[HSE06 on r²SCAN geometries] amorphous phase of In-Ga-Zn-O with 1:3:6 cation stoichiometry, O atom (bonded to 4 Zn; 3.88 Å from the defect) at an O vacancy (charge +2; the missing O was bonded to 1 In, 1 Ga and 2 Zn; nearest metals Ga at 2.2 Å, Zn at 2.2 Å, Zn at 2.3 Å, In at 2.5 Å and Zn at 2.9 Å) (remark: such values missed their lab check; a learned potential made the glass): quadrupole coupling C_Q of ¹⁷O = 1.61 MHz
[r²SCAN] non-crystalline In-Zn oxide of metal composition In:Zn = 1:2, O atom (bonded to 2 In and 2 Zn; 3.37 Å from the defect) at interstitial H (charge +1; as a hydroxyl; nearest metals Zn at 2.4 Å, Zn at 2.5 Å, Zn at 2.6 Å, Zn at 2.7 Å and In at 2.7 Å) (remark: such values missed their lab check; a learned potential made the glass; the sign means little, as η is near 1): quadrupole coupling C_Q of ¹⁷O = -1.73 MHz, field-gradient asymmetry η = 0.96
[r²SCAN] amorphous In-Ga-Zn oxide (In:Ga:Zn = 1:4:1), O atom (bonded to 2 In and 1 Ga; 2.70 Å from the defect) at an O vacancy holding two H (charge 0; as two H on metals; the missing O was bonded to 3 Ga; nearest metals Ga at 2.1 Å, Ga at 2.3 Å, Ga at 2.9 Å, Zn at 3.0 Å and Ga at 3.2 Å) (remark: such values missed their lab check; a learned potential made the glass; includes a lasting rearrangement of the glass): quadrupole coupling C_Q of ¹⁷O = 5.34 MHz, field-gradient asymmetry η = 0.31
[LAK on r²SCAN geometries] amorphous phase of In-Ga-Zn-O with 5:1:3 cation stoichiometry, O atom (bonded to 3 In and 1 Zn; 1.85 Å from the defect) at an O vacancy (charge +2; the missing O was bonded to 2 In and 2 Zn; nearest metals In at 2.1 Å, Zn at 2.4 Å, In at 2.5 Å, Zn at 2.7 Å and Zn at 2.9 Å) (remark: such values missed their lab check; a learned potential made the glass; includes a lasting rearrangement of the glass): quadrupole coupling C_Q of ¹⁷O = 2.61 MHz
[r²SCAN] non-crystalline Ga-Zn oxide of metal composition Ga:Zn = 2:1, O atom (bonded to 2 Ga and 1 Zn; 2.63 Å from the defect) at an O vacancy with one H 2.5 Å away (charge -1; as H on metal; the missing O was bonded to 2 Ga and 2 Zn; the metals nearest to the vacant site are Zn at 1.6 Å, Ga at 2.1 Å, Ga at 2.2 Å, Zn at 2.4 Å and Ga at 3.6 Å) (remark: such values missed their lab check; a learned potential made the glass; metals trap two of the electrons): quadrupole coupling C_Q of ¹⁷O = 4.58 MHz, field-gradient asymmetry η = 0.08
[LAK on r²SCAN geometries] non-crystalline In-Zn oxide of metal composition In:Zn = 2:1, O atom (bonded to 3 In and 1 Zn; 3.19 Å from the defect) at an O vacancy holding one H (charge -1; as H on metal; the missing O was bonded to 3 In; nearest metals In at 1.7 Å, In at 1.9 Å, In at 2.2 Å, In at 3.3 Å and In at 3.7 Å) (remark: such values missed their lab check; a learned potential made the glass; it may ionize in a larger cell; metals trap two of the electrons, and in HSE06 such forms are almost never as stable as charge +1; the sign means little, as η is near 1): quadrupole coupling C_Q of ¹⁷O = -2.20 MHz
[LAK on r²SCAN geometries] non-crystalline Ga-Zn oxide of metal composition Ga:Zn = 1:5, O atom (bonded to 2 Ga and 1 Zn; 3.30 Å from the defect) at interstitial H (charge +1; as a hydroxyl; nearest metals Zn at 2.4 Å, Ga at 2.5 Å, Zn at 2.6 Å, Ga at 2.6 Å and Zn at 2.8 Å) (remark: such values missed their lab check; a learned potential made the glass): quadrupole coupling C_Q of ¹⁷O = 5.22 MHz
[HSE06 on r²SCAN geometries] amorphous phase of In-Ga-Zn-O with 1:3:2 cation stoichiometry, O atom (bonded to 1 In and 2 Ga; 3.26 Å from the defect) at an O vacancy with one H 3.6 Å away (charge -1; as H on metal; the missing O was bonded to 1 Ga and 3 Zn; the metals nearest to the vacant site are Zn at 1.2 Å, Ga at 1.6 Å, Zn at 2.4 Å, Ga at 3.0 Å and Ga at 3.5 Å) (remark: such values missed their lab check; a learned potential made the glass; metals trap two of the electrons, and in HSE06 such forms are almost never as stable as charge +1): quadrupole coupling C_Q of ¹⁷O = 5.72 MHz
[LAK on r²SCAN geometries] amorphous Ga-Zn oxide (Ga:Zn = 1:1), O atom (bonded to 2 Ga and 2 Zn; to 1 Ga and 2 Zn without the defect; 3.19 Å from the defect) at an O vacancy with one H 2.5 Å away (charge -1; as H on metal; the missing O was bonded to 1 Ga and 2 Zn; the metals nearest to the vacant site are Ga at 1.6 Å, Zn at 1.7 Å, Zn at 2.2 Å, Ga at 2.9 Å and Ga at 3.3 Å) (remark: such values missed their lab check; a learned potential made the glass; metals trap two of the electrons): quadrupole coupling C_Q of ¹⁷O = -2.87 MHz
[LAK on r²SCAN geometries] amorphous form of Ga2O3, O atom (bonded to 3 Ga; 3.27 Å from the defect) at an O vacancy (charge +2; the missing O was bonded to 3 Ga; nearest metals Ga at 1.9 Å, Ga at 2.1 Å, Ga at 2.4 Å, Ga at 3.5 Å and Ga at 3.5 Å) (remark: such values missed their lab check; a learned potential made the glass): quadrupole coupling C_Q of ¹⁷O = 3.47 MHz
[r²SCAN with semicore states] non-crystalline In-Ga oxide of metal composition In:Ga = 3:1, O atom (bonded to 4 In at 2.15 to 2.21 Å), no defects, quench #5 (remark: such values missed their lab check; a learned potential made the glass): quadrupole coupling C_Q of ¹⁷O = -1.69 MHz
[r²SCAN] amorphous phase of In-Ga-Zn-O with 10:1:1 cation stoichiometry, O atom (bonded to 4 In; 2.82 Å from the defect) at an O vacancy (charge +2; the missing O was bonded to 4 In; nearest metals In at 2.3 Å, In at 2.5 Å, In at 2.5 Å, In at 3.1 Å and In at 3.6 Å) (remark: such values missed their lab check; a learned potential made the glass): quadrupole coupling C_Q of ¹⁷O = 3.38 MHz, field-gradient asymmetry η = 0.49